DFT results

Calculations on the etch step *Y + *OH + HCl(g) → *Y-Cl + H2O(g) (HCl turning OH into H2O; once the site has reacted with 1 HCl) on bixbyite-structured Y₂O₃ (111) surface without adsorbates (cell area 1.94 nm²) with r²SCAN+rVV10 (remark: so low a frequency is only rough) yield a lower bound on the imaginary frequency of the transition state of 114 1/cm. Calculations on the etch step F(g) → F (on the site's own Ge), with none of the surface's bonds parted (the first reaction of F• near the Ge-Ge back bond of (*Ge)3GeCl) on (111)-oriented germanium in which every top surface atom carries one Cl atom (cell area 1.25 nm²) with r²SCAN+rVV10 (remark: a state is metallic, and so sensitive to the k-mesh; the etchant has already bound at the start; the saddle may be that of another motion; so low a frequency is only rough) yield a lower bound on the imaginary frequency of the transition state of 114 1/cm. With r²SCAN+rVV10, we obtain for the reaction SiF4(g) → SiF3* + F* (dissociative adsorption; SiF3 goes to the Si rest atom and F to the Si adatom) at an adatom and the nearest rest atom (bare Si and bare Si) on clean Si(111)-2×2 with adatoms (1.54 nm² cell) (remark: so low a frequency is only rough) a lower bound on the imaginary frequency of the transition state of 185 1/cm. Calculations on the etch step COF2(g) → COF (on 1 Al and 1 O) + F (on 1 Al), with the surface's Al-Al, Al-O and Al-O parted (COF2 breaking its C-F bond) on bare α-Al₂O₃(0001) slab (cell area 1.37 nm²) with r²SCAN+rVV10 (remark: so low a frequency is only rough) yield a lower bound on the imaginary frequency of the transition state of 162 1/cm. Calculations on the reaction Sb(CH3)3(g) → Sb(CH3)2* + CH3* (dissociative adsorption; Sb(CH3)2 goes to the As atom and CH3 to the Al atom) at two bonded surface atoms (bare Al and bare As) on adsorbate-free AlAs(110) (cell area 1.36 nm²) with r²SCAN+rVV10 (remark: so low a frequency is only rough) yield a lower bound on the imaginary frequency of the transition state of 163 1/cm. With r²SCAN+rVV10, we obtain for the etch step (*O)3SiF + CF2(g) → (*O)2SiF-CF2-*O (CF2 inserting into the Si-O back bond) on OH-functionalized amorphous SiO₂ at 4.1 OH/nm² (before the step the site Si has bonds of 1.58 (to F) and 1.60, 1.61 and 1.63 Å (to O), of which the 1.60 Å one breaks, 1.45 nm² slab cell) (remark: one patch of a glass that a learned potential made; one site of one small amorphous model; the reference surface relaxed to a lower form; the surface is metastable, as it has a lower form; so low a frequency is only rough) a lower bound on the imaginary frequency of the transition state of 55 1/cm. Calculations on the etch step NF3(g) → 2 F (each on 1 Sn) + NF (on 1 O) (NF3 breaking its N-F bond) on SnO₂(110) (rutile, P4_2/mnm, clean surface) (cell area 1.29 nm²) with r²SCAN+rVV10 (remark: sensitive to the slab's thickness; so low a frequency is only rough) yield a lower bound on the imaginary frequency of the transition state of 136 1/cm. With r²SCAN+rVV10, we obtain for the etch step NF3(g) → F (on 1 Ge) + NF2 (on 1 O) (NF3 breaking its N-F bond) on GeO₂(110) (rutile, P4_2/mnm, clean surface) (cell area 1.07 nm²) (remark: sensitive to the slab's thickness; so low a frequency is only rough) a lower bound on the imaginary frequency of the transition state of 108 1/cm.